At the r2SCAN+rVV10 with HSE06 band edges level, P2/c Lu2WO6(001) on P42/nmc ZrO2(100) shows a valence offset (film less substrate) of -0.05 eV and a conduction offset (film less substrate) of -1.00 eV.
According to r2SCAN+rVV10, Ag(001)/ilmenite-structured MgTiO3(0001) (remark: this method failed a lab check: a work of adhesion's change between two substrates) has a work of separation of 0.75 J/m², a work of adhesion (at most twice the metal's surface energy) of 0.75 J/m² and a contact angle of 115 degrees.
According to r2SCAN+rVV10, the cubic NiAl(110)/cubic Y3Al5O12(110) interface has a shortest distance across of 1.70 Å.
At the dielectric-dependent PBE0 level, Al0.7Be0.3O1.16N0.13 on top of GaN (remark: a learned potential made the glass) shows a theoretical insulator gap of 6.455 eV.
At the r2SCAN+rVV10 with HSE06 band edges level, orthorhombic RbO(011) on zircon-type HfSiO4(101) shows a valence offset (film less substrate) of 1.27 eV and a conduction offset (film less substrate) of -2.52 eV.
At the r2SCAN+rVV10 level, the tetragonal Cu2ZnGeSe4(101)/cubic CdSe(110) interface shows a work of separation of 0.69 J/m², a shortest distance across of 2.31 Å and an interface dipole of 0.25 eV.
According to r2SCAN+rVV10, P63/mmc Pt2Si3(0001) on I-42d ZnSnP2(110) (remark: this method failed a lab check: work of separation) has a work of separation of 1.46 J/m².
According to DFT (r2SCAN), Mg0.6P0.4O1.6 on top of Si (remark: a learned potential made the glass; this method failed its lab check) has an insulator density of 2.549 g/cm³ and an insulator's optical permittivity of 2.292.
According to r2SCAN+rVV10, Im-3m Fe(111) on P21/m V2O5(001) (remark: this method failed a lab check: work of separation) has a work of separation of 2.70 J/m².
According to r2SCAN with HSE06 band edges, Ag on Cd2SeTe(110) (remark: this method failed a lab check: a barrier's change between two contacts on one III–V crystal; this method failed a lab check: a barrier's change between two nitrides or other such compounds on Si or Ge) has an electron barrier of 0.09 eV and a hole barrier of 1.01 eV.
At the r2SCAN with HSE06 band edges level, ScSi on Si(111), with segregated Ti (remark: this method failed its lab check) shows an electron barrier of 0.39 eV and a hole barrier of 0.73 eV.
At the DFT (r2SCAN) level, Al_Si substitutional impurity at the TiSi(010)∥Si(110) interface (0.8 x 10^14 cm^-2) (remark: an idealized interface; this method failed its lab check) shows a shift of the electron barrier (doped less clean) of 0.07 eV.
At the DFT (r2SCAN) level, WSi2 on InP(001) shows an interface energy of 1.66 J/m².
At the r2SCAN+rVV10 level, Sn(100)/CrB-structured YSi(010) (remark: this method failed its lab check) shows a work of separation of 1.71 J/m², a work of adhesion (at most twice the metal's surface energy) of 1.19 J/m² and a contact angle of 0 degrees.
According to r2SCAN+rVV10, α-In2Se3 monolayer (octahedral In down)/TiS2 has a unrelaxed work of separation of 0.248 J/m², a spacing of 3.28 Å, a work function of the contact of 5.998 eV and a change of vacuum level on adding the sheet of -1.507 eV.
At the r2SCAN with HSE06 band edges level, AlRu/SiO2 (remark: a learned potential made the glass; doubtful) shows a hole barrier of 5.245 eV.